DFT results

Compound	Space group	Theory	κ$_L$ along a at 300 K (BTE, r2SCAN) [W/m-K]	Lattice thermal conductivity along the b axis at 300 K (BTE, r2SCAN) [W/m-K]	Lattice thermal conductivity along the c axis at 300 K (BTE, r2SCAN) [W/m-K]	Mean free path above which phonons carry half of the heat at 300 K (Boltzmann transport, r²SCAN) [nm]	Direction-averaged phonon thermal conductivity of the isotopically pure crystal at 300 K from the Boltzmann transport equation with r2SCAN [W/m-K]	τ$_{4ph}$⁻¹/τ$_{tot}$⁻¹ for heat-carrying modes (r2SCAN-BTE, T = 300 K) [%]
karrooite (MgTi2O5)	Cmcm	r2SCAN	10.86	9.18	9.61	69.3	9.92	7.6
Mg$_2$GaSbO$_6$	R3, No. 146	r2SCAN	11.90	11.90	13.64	72.0	12.59	3.9